Computed values

Calculations on Be2C [Fm-3m] (at 5 GPa) with PET-OMAD-S (machine-learned potential) yield an average κL at 300 K of 120.5 W/m-K and a mean phonon thermal conductivity κph at 300 K, excluding phonon-isotope scattering of 122.3 W/m-K. Experimentally, Be2C (cubic, Fm-3m) at ambient pressure has a thermal conductivity of 21 W/(m K) (293 K).
With GGA-PBEsol, we obtain for CaPd2P2 [I4/mmm] a density ρ of 6.428 g/cm^3, a ⟨dNN⟩ of 2.467 angstrom, a lattice parameter a of 4.113 angstrom, a cell length c of 9.615 angstrom and a mean bond length between the Pd site and its 4 nearest neighbours of 2.443 angstrom. In experiments on CaPd2P2 (I4/mmm), a = 4.147 Å (ThCr2Si2 type, X-ray powder diffraction).